DFT results

formula & space group & system & functional & remark & formation energy [eV] & observed \\
\hline
trigonal YGe2InTe5 & No. 156 & neutral germanium monovacancy (V_Ge) (site 1 of 2), 36-atom cell, from the pure elements & rev-vdW-DF2 & doubtful & 0.70 & - \\
In5P2As3 & Cm & neutral In vacancy (site 5 of 5), 30-atom cell, from the pure elements & SevenNet-0 (machine-learned potential) & - & 2.80 & - \\
orthorhombic SbNbO4 & No. 33 & neutral antimony monovacancy (V_Sb), 48-atom cell, from the pure elements & PET-OMat-S (machine-learned potential) & - & 4.55 & - \\
monoclinic ordered Mg0.5Zn0.5O & No. 8 & neutral oxygen monovacancy (V_O) (site 5 of 8), 32-atom cell, from the pure elements & PBEsol & - & 4.83 & - \\
trigonal Zn3SSeTe & No. 156 & neutral zinc monovacancy (V_Zn) (next to 3 S and 1 Se), 24-atom cell, from the pure elements & PBE & doubtful & 2.58 & - \\
orthorhombic IrO2 & No. 65 & neutral oxygen monovacancy (V_O) (site 1 of 2), under +1% of biaxial strain in the (110) plane, 24-atom cell, O-rich & MACE-MPA-0 (machine-learned potential) & - & 3.94 & - \\
trigonal MgZn2O3 & No. 156 & neutral oxygen monovacancy (V_O) (next to 4 Zn), under +0.75% of biaxial strain in the (0001) plane ({111} on the underlying cubic axes), 24-atom cell, from the pure elements & LDA & doubtful: it includes the strain energy of another functional's geometry & 4.78 & - \\
trigonal ordered SnS1.5Se0.5 & No. 156 & neutral sulfur monovacancy (V_S) (site 1 of 3), 24-atom cell, from the pure elements & r2SCAN+D3(BJ) & doubtful: it includes the strain energy of another functional's geometry & 2.12 & - \\
trigonal ordered Sn0.5Si0.5C & No. 156 & neutral tin-on-silicon antisite defect (Sn_Si) (site 1 of 2), 32-atom cell, from the pure elements & PBE+D3 & doubtful: it includes the strain energy of another functional's geometry & 1.71 & - \\
rhombohedral Nb2CO & No. 166 & neutral niobium monovacancy (V_Nb), 28-atom cell, from the pure elements & LDA & doubtful: it includes the strain energy of another functional's geometry & 1.00 & - \\
hexagonal NbWS4 & No. 187 & neutral oxygen in an interstitial position (O_i), 24-atom cell, from the pure elements & LDA & doubtful: it includes the strain energy of another functional's geometry & -0.80 & - \\
orthorhombic BiSbO4 & No. 65 & neutral oxygen monovacancy (V_O) (3-fold site), 24-atom cell, from the pure elements & r2SCAN & - & 2.01 & - \\
BaCaAl4 & Pmmm & neutral Al interstitial, 24-atom cell, from the pure elements & r2SCAN & doubtful: it includes the strain energy of another functional's geometry & 0.33 & - \\
Bi2InSbTe6 & - & neutral tellurium monovacancy (V_Te) (next to 1 Bi and 2 Sb) in a sheet, 20-atom cell, from the pure elements & PBE & doubtful & 1.06 & - \\
HfSeTe & - & neutral tellurium-on-selenium antisite defect (Te_Se) in a sheet, 36-atom cell, from the pure elements & PET-MAD-S 1.6 (machine-learned potential) & - & 0.77 & - \\
orthorhombic ordered Mg0.25Zn0.75F2 & No. 71 & neutral fluorine monovacancy (V_F) (site 2 of 3), 36-atom cell, from the pure elements & SevenNet-0 (machine-learned potential) & - & 4.20 & - \\
tetragonal RhCuAl4 & No. 97 & neutral aluminum-on-copper antisite defect (Al_Cu), 24-atom cell, from the pure elements & PW91 & doubtful: it includes the strain energy of another functional's geometry & 0.45 & - \\
rhombohedral ScGaAl2O6 & No. 146 & neutral aluminum-on-gallium antisite defect (Al_Ga), 40-atom cell, from the pure elements & PET-OMat-S (machine-learned potential) & - & -2.98 & - \\
wurtzite SiC & - & neutral carbon monovacancy (V_C), 48-atom cell, Si-rich & r2SCAN & - & 4.83 & - \\
AlB2-type TaB2 & P6/mmm & neutral H interstitial, under +0.75% of biaxial strain in the (0001) plane, 24-atom cell, B-rich & r2SCAN & doubtful: it includes the strain energy of another functional's geometry & 2.66 & - \\
rhombohedral Zr3CN & No. 161 & neutral zirconium monovacancy (V_Zr), 30-atom cell, from the pure elements & r2SCAN & - & 4.30 & - \\
trigonal SnSi5C6 & No. 156 & neutral silicon-on-carbon antisite defect (Si_C) (site 5 of 6), 36-atom cell, from the pure elements & PBEsol & doubtful: it includes the strain energy of another functional's geometry & 2.04 & - \\
bcc K & - & neutral vacancy (V_K), 32-atom cell, from the pure elements & PET-OMAD-S (machine-learned potential) & - & 0.28 & K (bcc, Im-3m): vacancy formation energy = 0.34 eV \\
monoclinic SnCuO2 & No. 6 & neutral copper monovacancy (V_Cu) (site 2 of 3), 24-atom cell, from the pure elements & PBE & - & 1.03 & - \\